Calculated properties

| compound | system | functional | remark | result |
|---|---|---|---|---|
| HCOO/W(110) | 1.14 nm² surface supercell | RPBE//rev-vdW-DF2 | lies above a mixture of thinner and denser layers in rev-vdW-DF2 | adsorbate formation energy, averaged over all adsorbates at 2.6/nm², with respect to H2O(g), CH4(g) and H2(g) 0.96 eV; adsorbate formation energy, averaged over all adsorbates at 3.5/nm², with respect to H2O(g), CH4(g) and H2(g) 0.85 eV; adsorbate formation energy, averaged over all adsorbates at 5.3/nm², with respect to H2O(g), CH4(g) and H2(g) 0.83 eV |
| CH3C/Ru(10-15) | 1.35 nm² surface supercell | rev-vdW-DF2 | - | adsorbate formation energy averaged over the layer, 0.7 nm⁻², with chemical potentials set by CH4(g) and H2(g) 0.95 eV; adsorbate formation energy averaged over the layer, 3.0 nm⁻², with chemical potentials set by CH4(g) and H2(g) 0.85 eV; adsorbate formation energy averaged over the layer, 4.4 nm⁻², with chemical potentials set by CH4(g) and H2(g) 0.89 eV; adsorbate formation energy averaged over the layer, 5.9 nm⁻², with chemical potentials set by CH4(g) and H2(g) 0.99 eV; adsorbate formation energy averaged over the layer, 7.4 nm⁻², with chemical potentials set by CH4(g) and H2(g) 1.12 eV; adsorbate formation energy averaged over the layer, 8.9 nm⁻², with chemical potentials set by CH4(g) and H2(g) 1.24 eV |
| NH2/Rh(111) | 1.01 nm² surface supercell | r2SCAN+rVV10//rev-vdW-DF2 | a forced packing, past saturation; the slab's lower magnetic state isn't used | adsorbate formation energy averaged over the layer, 15.9 nm⁻², with chemical potentials set by NH3(g) and H2(g) 0.86 eV |
| an adlayer of IrCp on Ir(211) | 1.82 nm² cell | optB88-vdW//rev-vdW-DF2 | not checked against measurements | mean reaction energy per adsorbate for forming the adlayer from Ir(s), CH4(g) and H2(g), at 4.4 nm⁻² 5.07 eV |
| adsorbed layer of N(CH3)2 on Si-terminated TaSi2(10-12) | 1.53 nm² surface supercell | rev-vdW-DF2 | not checked against measurements; the surface itself rearranges; a forced packing, past saturation | adsorbate formation energy, averaged over all adsorbates at 6.5/nm², with respect to CH4(g), NH3(g) and H2(g) 1.87 eV |
| an adlayer of atomic Pt on Si-terminated PtSi(011) (axes b < a < c) | 1.58 nm² cell | rev-vdW-DF2 | not checked against measurements; the surface itself rearranges; at best metastable in rev-vdW-DF2; lies above a mixture of thinner and denser layers in rev-vdW-DF2 | average formation energy per adsorbed species at 5.1 per square nanometre, referred to solid platinum 0.16 eV |
| an adlayer of atomic P on Al-terminated RuAl(100) | 1.07 nm² cell | rev-vdW-DF2 | not checked against measurements | adsorbate formation energy averaged over the layer, 0.9 nm⁻², with chemical potentials set by PH3(g) and H2(g) -1.32 eV; adsorbate formation energy averaged over the layer, 3.7 nm⁻², with chemical potentials set by PH3(g) and H2(g) -1.13 eV; adsorbate formation energy averaged over the layer, 5.6 nm⁻², with chemical potentials set by PH3(g) and H2(g) -0.86 eV; adsorbate formation energy averaged over the layer, 9.3 nm⁻², with chemical potentials set by PH3(g) and H2(g) -0.62 eV; adsorbate formation energy averaged over the layer, 11.2 nm⁻², with chemical potentials set by PH3(g) and H2(g) -0.55 eV; adsorbate formation energy averaged over the layer, 13.0 nm⁻², with chemical potentials set by PH3(g) and H2(g) -0.52 eV |
| CH(ads) layer on C49-TiSi2(021) (Si-term., a < c < b) | 1.36 nm² surface supercell | r2SCAN+rVV10//rev-vdW-DF2 | not checked against measurements | adsorbate formation energy averaged over the layer, 0.7 nm⁻², with chemical potentials set by CH4(g) and H2(g) 0.67 eV; adsorbate formation energy averaged over the layer, 2.2 nm⁻², with chemical potentials set by CH4(g) and H2(g) 0.62 eV; adsorbate formation energy averaged over the layer, 3.7 nm⁻², with chemical potentials set by CH4(g) and H2(g) 0.61 eV; adsorbate formation energy averaged over the layer, 4.4 nm⁻², with chemical potentials set by CH4(g) and H2(g) 0.81 eV; adsorbate formation energy averaged over the layer, 5.9 nm⁻², with chemical potentials set by CH4(g) and H2(g) 1.10 eV; adsorbate formation energy averaged over the layer, 7.4 nm⁻², with chemical potentials set by CH4(g) and H2(g) 1.28 eV |